According to r²SCAN, orthorhombic SnZrSe₄ (Cmmm) (at a pressure of 1.5 GPa) has an electronic density of states near the Fermi level (within about 0.2 eV) of 0.138 states/eV per atom.
According to rSCAN, cubic TiCo (Pm-3m) has an electronic density of states near the Fermi level (within about 0.2 eV) of 0.614 states/eV per atom and a mean Fermi speed of 4.328 10⁵ m/s.
According to DFT-LDA, BaPd5 (P6/mmm) (+6.75% shear strain between [11-20] and [1-100]) has an electronic density of states near the Fermi level (within about 0.2 eV) of 0.878 states/eV per atom, a total energy per atom referenced to zero strain of 10.61 meV per atom and a tangential stress of 2.821 GPa.
According to SCAN, tetragonal V₃Hf₂N₅ (I4/mmm) (constrained to the Hf₂Zr₃N₅ lattice) has an electronic density of states near the Fermi level (within about 0.2 eV) of 0.819 states/eV per atom.
At the GGA-PBEsol level, orthorhombic Sn₈AuPd (C222) (remark: doubtful) shows an electronic density of states near the Fermi level (within about 0.2 eV) of 0.443 states/eV per atom.
According to r²SCAN, Cu2CdSnO4 (P-3m1) (at 8 GPa) has an electronic density of states near the Fermi level (within about 0.2 eV) of 0.300 states/eV per atom, a degree of spin polarisation around E_F of -66.03 % and a largest local magnetic moment (spin contribution) of 0.191 Bohr magnetons.
At the r²SCAN level, tetragonal AuPd₆In (P4/mmm) shows an electronic density of states near the Fermi level (within about 0.2 eV) of 0.872 states/eV per atom.
According to GGA-PBE, monoclinic AlGa₃N₂As₂ (Cm) has an electronic density of states near the Fermi level (within about 0.2 eV) of 0.145 states/eV per atom.
At the GGA-PBE level, a sheet of TiTaS2Te2 (+1% biaxial strain in its plane) shows an electronic density of states near the Fermi level (within about 0.2 eV) of 0.591 states/eV per atom.
According to DFT-LDA, a two-dimensional (2D) nanosheet of Sn₂ZrHfTe₈ (-0.75% equibiaxial in-plane strain) has an electronic density of states near the Fermi level (within about 0.2 eV) of 0.376 states/eV per atom.
According to WC, trigonal MoNbTa₂C₂ (P3m1) has an electronic density of states near the Fermi level (within about 0.2 eV) of 0.347 states/eV per atom.
At the WC level, orthorhombic SnAu₂Ag (Pmm2) shows an electronic density of states near the Fermi level (within about 0.2 eV) of 0.296 states/eV per atom.
At the rSCAN level, AgCu2Sn (P-6m2) shows an electronic density of states near the Fermi level (within about 0.2 eV) of 0.395 states/eV per atom and a mean Fermi speed of 9.919 10⁵ m/s.
At the PBE+D3(BJ) level, trigonal SnZrS₃Se (P3m1) (constrained to the VSnS₃Se lattice) shows an electronic density of states near the Fermi level (within about 0.2 eV) of 0.084 states/eV per atom.
At the GGA-PBEsol level, Ge5Si3C2 (R3m) (+1.5% biaxial strain in the (0001) plane) shows an electronic density of states near the Fermi level (within about 0.2 eV) of 0.117 states/eV per atom and an average in-plane stress (tensile positive) of 2.429 GPa.
At the GGA-PBE level, monoclinic MoW₂Nb₂ (C2/m) (-1% equibiaxial strain in (001)) shows an electronic density of states near the Fermi level (within about 0.2 eV) of 0.510 states/eV per atom.
According to PW91, orthorhombic AsGaAlSb₃ (Imm2) has an electronic density of states near the Fermi level (within about 0.2 eV) of 0.286 states/eV per atom.
According to PBEsol+SOC, rhombohedral InTe₃ (R3m) has an electronic density of states near the Fermi level (within about 0.2 eV) of 0.586 states/eV per atom and a mean Fermi speed of 5.260 10⁵ m/s.
At the DFT-LDA level, Ti3InN4 (Pm-3m) (on the lattice of Zr3InN4) shows an electronic density of states near the Fermi level (within about 0.2 eV) of 0.627 states/eV per atom and a largest local magnetic moment (spin contribution) of 0.000 Bohr magnetons.
According to GGA-PBEsol, Rb4Sb3Br3 (Cm) (on the lattice of K4Sb3Br3) has an electronic density of states near the Fermi level (within about 0.2 eV) of 0.390 states/eV per atom.
According to GGA-PBEsol, orthorhombic Co₃PtSi₄ (Amm2) has an electronic density of states near the Fermi level (within about 0.2 eV) of 0.598 states/eV per atom, a degree of spin polarisation around E_F of -30.15 % and a largest local magnetic moment (spin contribution) of 0.435 Bohr magnetons.
According to r²SCAN, WS3 (Pm-3m) has an electronic density of states near the Fermi level (within about 0.2 eV) of 0.590 states/eV per atom and a mean Fermi speed of 5.558 10⁵ m/s.
According to DFT-LDA, hexagonal ReSeTe (P-6m2) has an electronic density of states near the Fermi level (within about 0.2 eV) of 0.907 states/eV per atom, a degree of spin polarisation around E_F of 9.31 % and a largest local magnetic moment (spin contribution) of 0.365 Bohr magnetons.
According to r²SCAN, orthorhombic TiSi (Cmmm) (-2.4% axial strain in the [001] direction) has an electronic density of states near the Fermi level (within about 0.2 eV) of 0.532 states/eV per atom and a mean Fermi speed of 4.859 10⁵ m/s.
At the WC level, orthorhombic CuInOTe (Pmm2) shows an electronic density of states near the Fermi level (within about 0.2 eV) of 0.309 states/eV per atom and a mean Fermi speed of 4.168 10⁵ m/s.
At the DFT-LDA level, orthorhombic AgCa (Cmcm) (ε_biax = +1% in the (001) plane, all other strains zero) shows an electronic density of states near the Fermi level (within about 0.2 eV) of 0.572 states/eV per atom and a mean Fermi speed of 5.588 10⁵ m/s.
According to r²SCAN, a two-dimensional (2D) nanosheet of VS₂ (uniaxially strained in-plane by +0.75%, normal to a shortest lattice vector) has an electronic density of states near the Fermi level (within about 0.2 eV) of 0.784 states/eV per atom, a total energy per atom referenced to zero strain of 0.538 meV per atom and a uniaxial membrane stress (negative in compression) of 0.709 N/m.
According to DFT-LDA, HfTiB2 (P21/m) (-1% biaxial strain in the (001) plane) has an electronic density of states near the Fermi level (within about 0.2 eV) of 0.515 states/eV per atom, a total energy per atom referenced to zero strain of 3.450 meV per atom and an average in-plane stress (tensile positive) of -5.049 GPa.
At the GGA-PBE level, monoclinic Ni₂Pt₂GeSi₃ (Pm) shows an electronic density of states near the Fermi level (within about 0.2 eV) of 0.278 states/eV per atom.
According to DFT-LDA, trigonal PtW₂S₆ (P3m1) has an electronic density of states near the Fermi level (within about 0.2 eV) of 0.352 states/eV per atom.
According to r²SCAN, monoclinic ordered Ta₀.₂Nb₀.₈N (Cm) (-1% axial strain in the [001] direction) has an electronic density of states near the Fermi level (within about 0.2 eV) of 0.070 states/eV per atom, a total energy per atom referenced to zero strain of 2.280 meV per atom and an applied uniaxial stress (σ > 0 for tension) of -6.502 GPa.
At the GGA-PBEsol level, rhombohedral PbAg₂Ba (R-3m) (-1% axial strain in the [0001] direction) shows an electronic density of states near the Fermi level (within about 0.2 eV) of 0.306 states/eV per atom, a mean Fermi speed of 6.799 10⁵ m/s and an applied uniaxial stress (σ > 0 for tension) of -0.383 GPa.